First-principles data

gas-phase adduct of W(OH)₃Cl₂ with H₂O preceding protonolysis to W(OH)₄Cl and HCl, doublet state
functional: ωB97M-V//ωB97X-D3(BJ)
remark: not checked against measurements; strong spin-orbit coupling is left out
H_rel (298 K, separated reactants as zero): -62.3 kJ mol⁻¹

reactant complex of the gas-phase ligand exchange MoO2(acac)2 + BH3 → MoH(O)2(acac) + BH2OC(CH3)(CHC(CH3)(O)), singlet; acac: acetylacetonate
functional: PBE0-D3(BJ)//ωB97X-D3(BJ)
remark: not checked against measurements
H_rel (298 K, separated reactants as zero): -93.1 kJ mol⁻¹

gas-phase adduct of SiF(OH)₃ with H₂O preceding protonolysis to Si(OH)₄ and HF, calculated as a singlet
functional: ωB97M-V//ωB97X-D3(BJ)
remark: not checked against measurements
H_rel (298 K, separated reactants as zero): -30.1 kJ mol⁻¹

the product complex of the gas-phase ligand exchange RuHF4 + BH3 → RuH2F3 + BH2F, quartet
functional: r²SCAN-D4//ωB97X-D3(BJ)
remark: not checked against measurements
H_rel (298 K, separated reactants as zero): -57.5 kJ mol⁻¹